DFT results

When W2Ru5Ir (Amm2) is calculated with r2SCAN meta-GGA, the W 5d electron count per atom (filled states) is 4.8, the occupied W 5d band centre relative to EF is -2.98 eV, the Ru 4d electron count per atom (filled states) is 7.2, the occupied Ru 4d band centre relative to EF is -2.87 eV, the Ir 5d electron count per atom (filled states) is 7.8 and the occupied Ir 5d band centre relative to EF is -3.63 eV.

When HfV3Ga2N2 (P3m1) is calculated with r2SCAN meta-GGA, the Ga 4p electron count per atom (filled states) is 2.3, the occupied Ga 4p band centre relative to EF is -3.26 eV, the N 2p electron count per atom (filled states) is 4.1 and the occupied N 2p band centre relative to EF is -6.18 eV.

When YRuPtGe2 (I-4m2) is calculated with r2SCAN meta-GGA, the Ge 4s electron count per atom (filled states) is 1.3, the occupied Ge 4s band centre relative to EF is -9.92 eV, the Ge 4p electron count per atom (filled states) is 2.9 and the occupied Ge 4p band centre relative to EF is -4.29 eV.

When Ag2MgSiSe4 (I-42m) is calculated with r2SCAN+rVV10, the Ag 4d electron count per atom (filled states) is 9.9, the occupied Ag 4d band center relative to the valence band maximum is -3.30 eV, the Si 3p electron count per atom (filled states) is 2.2, the Se 4p electron count per atom (filled states) is 4.9 and the occupied Se 4p band center relative to the valence band maximum is -2.97 eV.

When RhPtZnIn (Pmmm) is calculated with r2SCAN meta-GGA, the In 5s electron count per atom (filled states) is 1.1, the occupied In 5s band centre relative to EF is -6.98 eV, the In 5p electron count per atom (filled states) is 2.3 and the occupied In 5p band centre relative to EF is -4.39 eV.

We ran r2SCAN+rVV10 on C10H20CaN2O8S2 (P-1) and found that its C 2p electron count per atom (filled states) is 2.9, its occupied C 2p band center relative to the valence band maximum is -4.36 eV, its O 2p electron count per atom (filled states) is 4.9, its occupied O 2p band center relative to the valence band maximum is -2.55 eV, its N 2p electron count per atom (filled states) is 3.8 and its occupied N 2p band center relative to the valence band maximum is -4.73 eV.

When ZrFe4B (P6/mmm) is calculated with r2SCAN meta-GGA, the Zr 4d electron count per atom (filled states) is 3.0, the occupied Zr 4d band centre relative to EF is -2.61 eV, the Fe 3d electron count per atom (filled states) is 6.8, the occupied Fe 3d band centre relative to EF is -2.72 eV, the B 2p electron count per atom (filled states) is 2.8 and the occupied B 2p band centre relative to EF is -4.24 eV.

We ran r2SCAN+rVV10 on C24H27NO6 (P1) and found that its N 2p electron count per atom (filled states) is 3.6 and its occupied N 2p band center relative to the valence band maximum is -6.21 eV.

We ran r2SCAN+U on Ca3Mn(SO4)2(OH)6·3H2O (P63/mmc) and found that its Mn 3d electron count per atom (filled states) is 4.8, its occupied Mn 3d band center relative to the valence band maximum is -3.39 eV, its H 1s electron count per atom (filled states) is 0.3, its occupied H 1s band center relative to the valence band maximum is -6.01 eV, its S 3p electron count per atom (filled states) is 1.2 and its occupied S 3p band center relative to the valence band maximum is -5.90 eV.

We ran r2SCAN meta-GGA on Ta3NbV8 (P3m1) and found that its Ta 5d electron count per atom (filled states) is 4.0, its occupied Ta 5d band centre relative to EF is -1.52 eV, its Nb 4d electron count per atom (filled states) is 4.3, its occupied Nb 4d band centre relative to EF is -1.52 eV, its V 3d electron count per atom (filled states) is 4.0 and its occupied V 3d band centre relative to EF is -1.28 eV.

We ran r2SCAN+U+rVV10 on Rb3V2Br9 (P63/mmc) and found that its Rb 4p electron count per atom (filled states) is 6.0, its occupied Rb 4p band center relative to the valence band maximum is -9.87 eV, its V 3d electron count per atom (filled states) is 3.5, its occupied V 3d band center relative to the valence band maximum is -1.85 eV, its Br 4p electron count per atom (filled states) is 5.5 and its occupied Br 4p band center relative to the valence band maximum is -2.10 eV.

When In2VO5 (Pna21) is calculated with r2SCAN+U, the In 5s electron count per atom (filled states) is 0.6, the occupied In 5s band center relative to the valence band maximum is -6.35 eV, the In 5p electron count per atom (filled states) is 0.7, the occupied In 5p band center relative to the valence band maximum is -4.70 eV, the V 3d electron count per atom (filled states) is 2.9 and the occupied V 3d band center relative to the valence band maximum is -3.94 eV.

When TbCo2Si2 (I4/mmm) is calculated with r2SCAN meta-GGA, the Tb 5d electron count per atom (filled states) is 2.3, the occupied Tb 5d band centre relative to EF is -3.11 eV, the Co 3d electron count per atom (filled states) is 8.0, the occupied Co 3d band centre relative to EF is -2.18 eV, the Si 3p electron count per atom (filled states) is 2.9 and the occupied Si 3p band centre relative to EF is -3.75 eV.

When Pr2(CO3)3 (I213) is calculated with r2SCAN meta-GGA, the Pr 5d electron count per atom (filled states) is 1.1, the occupied Pr 5d band center relative to the valence band maximum is -2.99 eV, the C 2p electron count per atom (filled states) is 1.4, the occupied C 2p band center relative to the valence band maximum is -5.32 eV, the O 2p electron count per atom (filled states) is 4.7 and the occupied O 2p band center relative to the valence band maximum is -2.56 eV.

We ran r2SCAN meta-GGA on Pd4Cu2Zn3 (P-3m1) and found that its Pd 4d electron count per atom (filled states) is 9.5, its occupied Pd 4d band centre relative to EF is -2.98 eV, its Cu 3d electron count per atom (filled states) is 9.8, its occupied Cu 3d band centre relative to EF is -2.44 eV, its Zn 3d electron count per atom (filled states) is 10 and its occupied Zn 3d band centre relative to EF is -7.34 eV.

We ran r2SCAN meta-GGA on Sr3Ca4Sn3N2 (Cmmm) and found that its Sn 5s electron count per atom (filled states) is 1.7, its occupied Sn 5s band centre relative to EF is -6.88 eV, its Sn 5p electron count per atom (filled states) is 3.8, its occupied Sn 5p band centre relative to EF is -1.53 eV, its N 2p electron count per atom (filled states) is 4.9 and its occupied N 2p band centre relative to EF is -1.80 eV.

We ran r2SCAN meta-GGA on VMn (Pm-3m) and found that its V 3d electron count per atom (filled states) is 3.9, its occupied V 3d band centre relative to EF is -1.99 eV, its Mn 3d electron count per atom (filled states) is 5.8 and its occupied Mn 3d band centre relative to EF is -2.50 eV.

We ran r2SCAN meta-GGA on Cu3Cr4Te8 (Imm2) and found that its Te 5p electron count per atom (filled states) is 4.5 and its occupied Te 5p band centre relative to EF is -3.03 eV.

When LaPtO3 (P21/m) is calculated with r2SCAN meta-GGA, the O 2p electron count per atom (filled states) is 4.8 and the occupied O 2p band centre relative to EF is -3.43 eV.

When Y3InSe (Pnma) is calculated with r2SCAN+rVV10, the Se 4p electron count per atom (filled states) is 4.5 and the occupied Se 4p band centre relative to EF is -4.94 eV.

When WNiPd (Cmcm) is calculated with r2SCAN meta-GGA, the W 5d electron count per atom (filled states) is 5.0, the occupied W 5d band centre relative to EF is -3.24 eV, the Ni 3d electron count per atom (filled states) is 8.8, the occupied Ni 3d band centre relative to EF is -2.49 eV, the Pd 4d electron count per atom (filled states) is 9.2 and the occupied Pd 4d band centre relative to EF is -3.94 eV.

When Ti6InGa2 (P42/mnm) is calculated with r2SCAN meta-GGA, the Ti 3d electron count per atom (filled states) is 2.9, the occupied Ti 3d band centre relative to EF is -1.39 eV, the In 5s electron count per atom (filled states) is 1.1, the occupied In 5s band centre relative to EF is -6.30 eV, the In 5p electron count per atom (filled states) is 2.4 and the occupied In 5p band centre relative to EF is -3.41 eV.

When Ba5GeBr5 (C2/m) is calculated with r2SCAN+rVV10, the Br 4p electron count per atom (filled states) is 5.8 and the occupied Br 4p band centre relative to EF is -5.88 eV.

When SrGeN2 (I-42d) is calculated with r2SCAN meta-GGA, the Ge 4s electron count per atom (filled states) is 0.9, the occupied Ge 4s band center relative to the valence band maximum is -9.87 eV, the Ge 4p electron count per atom (filled states) is 1.3, the occupied Ge 4p band center relative to the valence band maximum is -3.80 eV, the N 2p electron count per atom (filled states) is 4.5 and the occupied N 2p band center relative to the valence band maximum is -2.09 eV.